compound  space group  method  result
ZrPtGa  P63/mmc  MACE-MPA-0 (machine-learned potential)  polycrystalline shear modulus in the Voigt-Reuss-Hill approximation 53.08 GPa; polycrystalline Young's modulus (Hill) 141.5 GPa; second-order elastic constant C11 264.7 GPa; second-order elastic constant C12 141.2 GPa; second-order elastic constant C13 96.64 GPa; second-order elastic constant C33 151.1 GPa
NbGe2 (niobium digermanide)  I4/mmm  MACE-MPA-0 (machine-learned potential)  polycrystalline shear modulus in the Voigt-Reuss-Hill approximation 87.36 GPa; polycrystalline Young's modulus (Hill) 221.4 GPa; second-order elastic constant C11 229.9 GPa; second-order elastic constant C12 117.0 GPa; second-order elastic constant C13 97.69 GPa; second-order elastic constant C33 360.4 GPa
Y2PdCuAl4  Amm2  PET-MAD-S 1.6 (machine-learned potential)  polycrystalline shear modulus in the Voigt-Reuss-Hill approximation 49.64 GPa; polycrystalline Young's modulus (Hill) 124.3 GPa; ν_VRH 0.252; longitudinal sound velocity v_l (polycrystalline) 5.422 km s⁻¹; transverse elastic wave velocity in the polycrystal 3.120 km s⁻¹; Debye temperature Θ_D from the average sound velocity 389.7 K
AlGa2B2P5  Imm2  SevenNet-0 (machine-learned potential)  polycrystalline shear modulus in the Voigt-Reuss-Hill approximation 35.84 GPa; polycrystalline Young's modulus (Hill) 94.74 GPa; ω_max(Γ) of the simulation cell 575.9 cm⁻¹; ΔE_mix vs. Imm2 Al3B2P5 and Imm2 Ga3B2P5 -2.664 meV per atom; ν_VRH 0.322; Vickers hardness (empirical model) 5.413 GPa
Y2W2S9  P-1  PBEsol  polycrystalline shear modulus in the Voigt-Reuss-Hill approximation 24.93 GPa; polycrystalline Young's modulus (Hill) 63.86 GPa; ν_VRH 0.281; longitudinal sound velocity v_l (polycrystalline) 4.031 km s⁻¹; transverse elastic wave velocity in the polycrystal 2.225 km s⁻¹
Ti2N2S  I4/mmm  PET-OMAD-S (machine-learned potential)  polycrystalline shear modulus in the Voigt-Reuss-Hill approximation 33.54 GPa; polycrystalline Young's modulus (Hill) 93.11 GPa; second-order elastic constant C11 177.0 GPa; second-order elastic constant C12 132.6 GPa; second-order elastic constant C13 104.6 GPa; second-order elastic constant C33 211.4 GPa
InGa4BP6  P3m1  PET-MAD-S 1.6+D3(BJ) (machine-learned potential)  polycrystalline shear modulus in the Voigt-Reuss-Hill approximation 49.91 GPa; polycrystalline Young's modulus (Hill) 125.8 GPa; second-order elastic constant C11 154.7 GPa; second-order elastic constant C12 54.01 GPa; second-order elastic constant C13 43.85 GPa; second-order elastic constant C33 196.0 GPa
Sr2CdO2Br2  C2/m  MACE-MPA-0 (machine-learned potential)  polycrystalline shear modulus in the Voigt-Reuss-Hill approximation 16.79 GPa; polycrystalline Young's modulus (Hill) 44.01 GPa; ν_VRH 0.310; longitudinal sound velocity v_l (polycrystalline) 3.599 km s⁻¹; transverse elastic wave velocity in the polycrystal 1.887 km s⁻¹; Debye temperature Θ_D from the average sound velocity 217.5 K
La2SbSe  P4/mmm  PET-OMat-S (machine-learned potential)  polycrystalline shear modulus in the Voigt-Reuss-Hill approximation 30.16 GPa; polycrystalline Young's modulus (Hill) 77.43 GPa; second-order elastic constant C11 97.84 GPa; second-order elastic constant C12 63.20 GPa; second-order elastic constant C13 15.95 GPa; second-order elastic constant C33 151.7 GPa
Cd2Al  P-62m  PBEsol  polycrystalline shear modulus in the Voigt-Reuss-Hill approximation 4.19 GPa; polycrystalline Young's modulus (Hill) 12.28 GPa; second-order elastic constant C11 57.90 GPa; second-order elastic constant C12 54.48 GPa; second-order elastic constant C13 55.44 GPa; second-order elastic constant C33 98.58 GPa
Pd5Li  Cmmm  SevenNet-l3i5 (machine-learned potential)  polycrystalline shear modulus in the Voigt-Reuss-Hill approximation 47.19 GPa; polycrystalline Young's modulus (Hill) 127.3 GPa; ν_VRH 0.349; longitudinal sound velocity v_l (polycrystalline) 4.544 km s⁻¹; transverse elastic wave velocity in the polycrystal 2.187 km s⁻¹; Debye temperature Θ_D from the average sound velocity 296.0 K
In2GaAl2P5  R3m  GFN1-xTB (tight binding)  polycrystalline shear modulus in the Voigt-Reuss-Hill approximation 31.49 GPa; polycrystalline Young's modulus (Hill) 82.12 GPa; second-order elastic constant C11 115.3 GPa; second-order elastic constant C12 48.14 GPa; second-order elastic constant C13 42.67 GPa; second-order elastic constant C33 131.5 GPa